Computed values

Compound; Symmetry; Case; Theory; Remark; Result
Ti3Se2; I4/mmm; -; r²SCAN+rVV10; -; minimum titanium–selenium bond distance d_min 2.58 Å
CuMg30AlO32; P4/mmm; at 300 K; r²SCAN; -; "κ_lat (a axis) 22 W/(m·K); lattice thermal conductivity κl in the b direction 22 W/(m·K); lattice thermal conductivity κl in the c direction 20 W/(m·K)"
Ca2GaRhO5; Cmc21; -; r²SCAN; -; "maximum longitudinal piezoelectric modulus e 1.71 C m⁻²; maximum longitudinal piezoelectric coefficient d33* 20.0 pC/N; maximum shear piezoelectric response d_shear 19.3 pC/N; abs(dh) 13.9 pC/N; maximum longitudinal piezoelectric voltage coefficient g33* 134 mV m/N; maximum piezoelectric coupling k² for the thickness mode 18.1 %"
BaTaVO6; P3; -; r²SCAN; -; "peak center of the strongest Raman line 744 cm^-1; integrated intensity of the strongest Raman line as a percentage of the total 32; Raman efficiency dS/dΩ of the most intense line 620 ×10⁻⁹ per cm per sr; spectrally integrated Raman efficiency (all bands) 1900 ×10⁻⁹ per cm per sr; average ion-clamped dielectric constant 4.22"
K2Na2CeO4; C2/m; at 300 K; r²SCAN; -; "single-grain lattice thermal conductivity κl (a axis, 100 nm grain) 2.1 W/(m·K); κL along b in a single 100 nm grain 4.2 W/(m·K); κL along c in a single 100 nm grain 2.2 W/(m·K)"
BiAlAsO6; P-31c; -; r²SCAN+SOC; The undoped crystal's own electrons and holes change the coefficient by 10 μV/K or more up to 10²¹ per cm³ at 300 K, up to 10²¹ at 600 K and up to 10²¹ at 900 K, and the second set's often at heavier doping and lower temperature too. Those values hang on the overlap, and on giving electrons and holes the same relaxation time. r2SCAN can close a real gap. HSE06 gives these bands no gap; "Seebeck coefficient S of the undoped material at 300 K 3 μV/K; Seebeck coefficient S of the undoped material at 600 K 6 μV/K; Seebeck coefficient S of the undoped material at 900 K 12 μV/K"
Mg2Sn2AsP3; C2; -; r²SCAN+rVV10; -; "highest phonon frequency ω_max 385 cm^-1; zone-center wavenumber νLO of the highest longitudinal mode 385 cm^-1; mean phonon frequency 219 cm^-1; θD (from mean phonon frequency) 420 K; max. phononic bandgap width 22 cm^-1; vibrational energy at 0 K 40.7 meV atom⁻¹"
NaBaBi; P-62m; -; r²SCAN+rVV10 and r²SCAN; -; "maximum thickness-shear-mode (TSM) coupling coefficient k² 0.5 %; highest e31,f under substrate clamping 0.14 C m⁻²; maximum energy harvesting figure of merit 0.14 GPa"
YHfPd4Al2; P-6m2; -; PBEsol+SOC; -; "Tc assuming an effective Coulomb repulsion μ* of 0.10 0.35 K; Tc assuming an effective Coulomb repulsion μ* of 0.16 0.00 K"
SrMg3(CO3)4; R32; -; r²SCAN; -; "Sr root mean square displacement (1D RMSD) at 298 K 0.095 Å; Mg root mean square displacement (1D RMSD) at 298 K 0.081 Å; C root mean square displacement (1D RMSD) at 298 K 0.078 Å; O root mean square displacement (1D RMSD) at 298 K 0.100 Å"
MnMoSe4; P-6m2; at 300 K; r²SCAN+rVV10; -; "κ_lat (a axis) 41 W/(m·K); lattice thermal conductivity κl in the b direction 41 W/(m·K); lattice thermal conductivity κl in the c direction 2.3 W/(m·K)"
CaCuTeF; P4/nmm; electron transport; r²SCAN+SOC; -; "thermopower at 900 K for a doping level of 1e+18 cm⁻³ -826 μV/K; thermopower at 900 K for a doping level of 1e+19 cm⁻³ -627 μV/K; thermopower at 900 K for a doping level of 1e+20 cm⁻³ -430 μV/K; thermopower at 900 K for a doping level of 1e+21 cm⁻³ -237 μV/K"
MnPO4; C2/c; -; r²SCAN+U and HSE06; -; wavenumber of the highest-lying longitudinal polar phonon 1192 cm^-1
Ag2BeSnS4; I-42m; p-type conduction; HSE06+SOC; -; "thermopower at 600 K for a doping level of 1e+18 cm⁻³ 698 μV/K; thermopower at 600 K for a doping level of 1e+19 cm⁻³ 500 μV/K; thermopower at 600 K for a doping level of 1e+20 cm⁻³ 307 μV/K; thermopower at 600 K for a doping level of 1e+21 cm⁻³ 138 μV/K"
Ni2HfSnO6; R3; at 600 K; r²SCAN+U; -; "frequency at which the normalised accumulated lattice thermal conductivity for 100 nm crystallites reaches 50% 79 cm^-1; frequency at which the normalised accumulated lattice thermal conductivity for 100 nm crystallites reaches 90% 205 cm^-1"
CaZn2; Imma; -; r²SCAN; without LO-TO splitting; ω_max(Γ) 199 cm^-1